First-principles data

When Ag2CuPSe4 in I-4 is calculated with hybrid DFT (HSE06), the average electron effective mass is 0.14 m_0.
We ran PET-OMat-S (machine-learned potential) on CsKWO2F4 in Cm, no. 8 (remark: doubtful: it relaxed to a cell whose proportions differ from the given one's by over 8%) and found that its mean atomic volume is 20.4 Å3/atom.
We ran SCAN+rVV10 on SnZnSe2 in P63mc (on the lattice of SnZnS2) and found that its calculated energy band gap is 0.00 eV.
When Pb2SrS3 in Immm, no. 71 is calculated with hybrid DFT (HSE06), the lowest Γ-point phonon frequency excluding acoustic modes (imaginary reported as negative) is 27.14 cm-1.
When ZrVSi2O7 in C2, no. 5 is calculated with DFT (r2SCAN), the cell length a is 6.545 Å, the unit cell dimension b is 8.500 Å, the c lattice constant is 4.726 Å, the mass density is 4.008 g cm⁻³, the avg. NN distance rNN is 1.709 Å and the conventional unit-cell parameter β is 102.0 deg.
When Au4CuSi in Cmmm, no. 65 (constrained to the Au4CuGa lattice) is calculated with optB86b-vdW, the calculated energy band gap is 0.00 eV.
We ran DFT (PBEsol) on AgAlS2 (silver aluminum sulfide) in P6_3/mmc, no. 194 and found that its lowest Γ-point phonon frequency excluding acoustic modes (imaginary reported as negative) is 16.56 cm-1, its average high-frequency dielectric constant is 7.278, its isotropically averaged refractive index n(λ → ∞) is 2.698 and its birefringence Δn (ne − no) is 0.243. Experimentally, AgAlS2 (chalcopyrite, I-42d) has a refractive index of 2.3.
We ran PBEsol+D3(BJ) on CsPbGaCl6 in P312, no. 149 and found that its calculated energy band gap is 3.17 eV.
We ran DFT (LDA) on SrCaAuSb in F-43m, no. 216 and found that its bulk elastic modulus is 52 GPa.
We ran DFT (r2SCAN) on ordered AlTa0.5Nb0.5Se4 in Immm, no. 71 and found that its electronic DOS in a window of about ±0.4 eV centered on the Fermi energy is 0.204 states/eV per atom.
When ordered WTiS3.5Se0.5 in P3m1, no. 156 is calculated with r2SCAN+D3(BJ), the formation energy per atom is -1.15 eV atom⁻¹.
We ran PET-OMat-S (machine-learned potential) on ordered Cd0.25Hg0.5Zn0.25Te in P-4m2, no. 115 (remark: without LO-TO splitting) and found that its highest Γ-point phonon frequency is 164 cm-1.
When AlSbO4 (aluminum antimonate) in Cmcm, no. 63 is calculated with DFT (PBEsol), the lowest Γ-point phonon frequency excluding acoustic modes (imaginary reported as negative) is 65.69 cm-1.
When Mo2Ru2CN in Pm, no. 6 is calculated with DFT (PBEsol), the polycrystalline longitudinal sound velocity is 7.048 km s⁻¹, the S-wave velocity of the polycrystalline material is 3.685 km s⁻¹ and the θD from the mean sound velocity is 546.8 K.
We ran r2SCAN+D3(BJ) on SrAl2S4 (strontium thioaluminate) in I422, no. 97 ((110) in-plane biaxial strain of -1.6%) and found that its ΔE vs. the undeformed cell is 4.076 meV atom⁻¹ and its mean in-plane normal stress in the tension-positive convention is -1.807 GPa.
When GaSeI in P2_1/m, no. 11 is calculated with DFT (LDA), the calculated minimum vertical band gap is 0.803 eV.
When MgLu2RhO6 in R-3, no. 148 is calculated with hybrid DFT (HSE06), the formation energy per atom is -2.55 eV atom⁻¹.
When PtAgCu in P3m1, no. 156 is calculated with HSEsol+SOC, the calculated energy band gap is 0.00 eV.
When CsInCdBr6 in P312, no. 149 is calculated with DFT (PBEsol), the Hill shear modulus is 5.00 GPa, the Young's modulus E in the Hill approximation is 13.38 GPa, the elastic modulus C11 is 25.54 GPa, the elastic modulus C12 is 12.81 GPa and the elastic modulus C13 is 9.66 GPa.
When ordered Zn0.25Mg0.75Se0.25Te0.75 in Pmm2, no. 25 is calculated with r2SCAN+D4, the average high-frequency dielectric constant is 5.407 and the isotropically averaged refractive index n(λ → ∞) is 2.325.
When SbSeS in Cm, no. 8 is calculated with DFT (LDA) (remark: doubtful: it includes the strain energy of another functional's geometry), the E_mix (ref. SbSe2 and SbS2, both C2/m) is 8.436 meV atom⁻¹.
We ran r2SCAN+rVV10 on Ni2Te in Cmcm, no. 63 and found that its mean atomic volume is 17.3 Å3/atom.
When cubic perovskite barium stannate is calculated with hybrid DFT (HSE06), the calculated energy band gap is 2.59 eV. As measured, it has a band gap of 3.1 eV (perovskite).
When InAl3P3Sb in Pmm2 is calculated with PET-MAD-S 1.6 (machine-learned potential), the θD from the mean sound velocity is 363.4 K.